Calculated properties

## CrFe2Rh3 [Cmmm]
DFT-PBEsol results
remark: doubtful
magnetization M: 0.69 μ_B/atom